Computed values

Within DFT-PBEsol, TiCoGe in P$\bar{6}$2m (remark: doubtful: it includes the strain energy of another functional's geometry) is found to have an energy of formation of -0.66 eV per atom. Li$_2$N$_2$SO$_5$ in C2 was studied in DFT (LDA), where its energy of formation equals -1.07 eV per atom. molybdenum diphosphide (MoP$_2$) in C2/m was studied in DFT (LDA) (remark: doubtful: it includes the strain energy of another functional's geometry), where its energy of formation equals -0.61 eV per atom. Within MS2, WMoIrCu$_5$ in Amm2 (remark: doubtful: it includes the strain energy of another functional's geometry) is found to have an energy of formation of 0.24 eV per atom. Within DFT-PBE, Sn$_4$SiCGe$_4$ in Imm2 (remark: doubtful: it includes the strain energy of another functional's geometry) is found to have an energy of formation of 0.36 eV per atom. NaCl-type lutetium mononitride was studied in DFT-PBE (remark: doubtful), where its energy of formation equals -1.91 eV per atom. Experimentally, LuN (Fm-3m) has a formation enthalpy of -72.2 kcal/mol (NaCl type). InGa3Al2Sb6 in P3m1 was studied in revPBE (remark: doubtful: it includes the strain energy of another functional's geometry), where its energy of formation equals -0.15 eV per atom. Al$_2$CS in R3m was studied in DFT (LDA) (remark: doubtful: it includes the strain energy of another functional's geometry), where its energy of formation equals -0.51 eV per atom. CuHf2 in C2/m was studied in SevenNet-l3i5 (machine-learned potential) (remark: doubtful: it relaxed to a cell whose proportions differ from the given one's by over 8%), where its energy of formation equals -0.12 eV per atom. HfGeSi4N8 in Pm was studied in MACE-MPA-0 (machine-learned potential), where its energy of formation equals -0.94 eV per atom. K$_2$AgAs in Cmcm was studied in DFT-PBE, where its energy of formation equals -0.41 eV per atom. 2H-NbSe2 in P63/mmc was studied in r2SCAN+D3(BJ), where its energy of formation equals -0.99 eV per atom. Nb$_3$V$_3$As$_2$ in R32 was studied in rev-vdW-DF2 (remark: doubtful: it includes the strain energy of another functional's geometry), where its energy of formation equals -0.34 eV per atom. Within PET-OMat-S (machine-learned potential), rock-salt indium(III) nitride in Fm$\bar{3}$m is found to have an energy of formation of 0.25 eV per atom. As measured, InN (P63mc) has a formation enthalpy of -4.2 kcal/mol, or -0.0911 eV/atom (298 K). Al4HfZrC5 in R3m was studied in PET-MAD-S 1.6 (machine-learned potential), where its energy of formation equals -0.56 eV per atom. Within DFT-PBEsol, HfSnSe$_4$ in I4$_1$/a is found to have an energy of formation of -0.70 eV per atom. Within DFT (LDA), Cu$_3$Sn in P6$_3$/mmc (remark: doubtful: it includes the strain energy of another functional's geometry) is found to have an energy of formation of 0.03 eV per atom. In the lab, Cu3Sn (ε) shows a formation enthalpy of -30 kJ/mol. Pb$_4$Te$_2$SSe in Pmmm was studied in DFT (r2SCAN), where its energy of formation equals -0.53 eV per atom. Within DFT-PBE, TiVSi4 in Amm2 is found to have an energy of formation of -0.40 eV per atom. sillimanite (Al$_2$SiO$_5$) was studied in SevenNet-0 (machine-learned potential), where its energy of formation equals -2.97 eV per atom. In experiments on Al2SiO5 (Pnma), the formation enthalpy is -2589.1 kJ/mol (sillimanite). Within DFT-PBEsol, TiO2-II in Pbcn (remark: doubtful: it includes the strain energy of another functional's geometry) is found to have an energy of formation of -3.14 eV per atom. Experiment gives TiO2 (phase not stated) a formation enthalpy of -944.7 kJ/mol (298 K). GaLuO3 in R3c was studied in DFT-PBEsol (remark: doubtful), where its energy of formation equals -2.85 eV per atom. Co$_3$Au in Pm$\bar{3}$m was studied in LAK (remark: doubtful: it includes the strain energy of another functional's geometry), where its energy of formation equals 0.16 eV per atom. Within DFT-PBEsol, YSiGeTaO8 in I-4 is found to have an energy of formation of -2.78 eV per atom.